MnO (P4_2/mmc) by rMS-RPBEl -> average DOS within approximately ±0.4 eV of the Fermi level 0.449 states/eV per atom, DOS spin polarization near E_F 26.99 %, maximum site-projected spin moment 3.542 μB; vs experiment: MnO (Fm-3m): ordered moment = 5 μB (for Mn, neutron diffraction)